First-principles data

When a (100)-oriented Cu$_8$Al$_3$ surface (#12) (4.0-Å-thick slab) is calculated with r2SCAN, the calculated energy band gap is 0.00 eV.
We ran TASK on the (110) surface of Ir3Zn7 (C2/m) (14.7 Å film) and found that its calculated energy band gap is 0.00 eV.
We ran r2SCAN0 on ordered Hf$_{0.5}$Zr$_{0.5}$SeH$_2$ (#6) and found that its calculated energy band gap is 1.70 eV.
When a (110)-oriented ordered InSe$_{0.5}$S$_{0.5}$ surface (#31) (11.4-Å-thick slab) is calculated with r2SCAN, the calculated energy band gap is 0.97 eV.
When the (100) surface of K2HOBr (P21/m) (12.6 Å film) is calculated with HSE06, the calculated energy band gap is 4.76 eV.
When YVGe (#129) is calculated with HSEsol, the calculated energy band gap is 0.00 eV.
We ran TPSS on RuOsTe2Se2 (C2) and found that its calculated energy band gap is 0.00 eV.
When Cu$_2$HfP$_2$ (#12) is calculated with AM05, the calculated energy band gap is 0.00 eV.
When a (100)-oriented Ba$_2$GaSnAs surface (#11) (7.5-Å-thick slab) is calculated with HSE06, the calculated energy band gap is 0.23 eV.
When Nb3Ru3GeSi2 (P-62m) is calculated with LAK, the calculated energy band gap is 0.00 eV.
We ran PBEsol0 on LiAl$_3$In$_2$S$_4$Se$_4$ (#81) and found that its calculated energy band gap is 3.34 eV.
We ran EV93 on a (110)-oriented VMn$_2$Zn surface (#123) (4.1-Å-thick slab) (remark: doubtful) and found that its calculated energy band gap is 0.00 eV.
When NdTlSe$_2$ (#166) is calculated with HSE06 (remark: not the ground state; doubtful), the calculated energy band gap is 1.82 eV.
We ran MS2 on SrMgZnSb2O8 (P3) and found that its calculated energy band gap is 2.30 eV.
We ran PBEsol+SOC on FeCo$_2$Ni$_5$ (#65) and found that its calculated energy band gap is 0.00 eV.
When ZrCuAgSi$_2$ (#22) is calculated with HSE06, the calculated energy band gap is 0.00 eV.
When MgBe$_2$S$_3$ (#9) is calculated with GW (G0W0 from PBEsol), the calculated energy band gap is 4.19 eV.
We ran HSE12 on a (010)-oriented film of MgSiPAs (~8 Å thick ({110} of the parent tetragonal lattice)) and found that its calculated energy band gap is 1.80 eV.
We ran PBEsol on a (010)-oriented diiron carbide surface (#57) (7.3-Å-thick slab) and found that its calculated energy band gap is 0.00 eV.
We ran TPSSh on ordered InSbSe$_{0.25}$S$_{0.75}$ (#8) and found that its calculated energy band gap is 1.43 eV.
When the (110) surface of TiTa2NbC4 (P4/mmm) (11.0 Å film) is calculated with HSE06, the calculated energy band gap is 0.00 eV.
When In$_3$Te (#123) is calculated with HSE06, the calculated energy band gap is 0.00 eV.
We ran PBEsol on inverse Heusler Fe$_2$CoSi and found that its calculated energy band gap is 0.00 eV.
When a (010) film of FrLi2As (about 14 Å thick (on the ordered crystal's own axes), with Na for the outermost Li) is calculated with HSE06, the calculated energy band gap is 0.63 eV.
We ran HSE06 on a (10-10)-oriented Mg$_3$Y$_2$Cu surface (#194) (10.2-Å-thick slab) and found that its calculated energy band gap is 0.00 eV.
We ran LAK on Y4BiTe3 (Cmmm) and found that its calculated energy band gap is 0.00 eV.
We ran HSE06 on Sr$_3$Lu$_2$O$_5$Te (#123) and found that its calculated energy band gap is 3.02 eV.
When a (010)-oriented Ni$_3$CuSn$_3$ surface (#8) (6.1-Å-thick slab) is calculated with r2SCAN+rVV10, the calculated energy band gap is 0.00 eV.
We ran WC on a (110)-oriented Rb$_2$NbF$_2$Br$_4$ surface (#12) (5.9-Å-thick slab) (remark: doubtful: a missing or small moment may come from starting with too little spin, or none) and found that its calculated energy band gap is 0.00 eV.
Experimentally, CsSnS3 (P-1) has a band gap of 2.44 eV (triclinic). When CsSnS$_3$ (#2) is calculated with PBEsol, the calculated energy band gap is 1.70 eV.
Measurements on bulk SiO2 (phase not stated) find a band gap of 9.0 eV (300 K). We ran HSE06 on a (001) slab of low cristobalite (silica) (10.6-Å-thick slab) and found that its calculated energy band gap is 5.50 eV.
We ran CAM-B3LYP on BaGeAs$_2$ (#122) and found that its calculated energy band gap is 2.91 eV.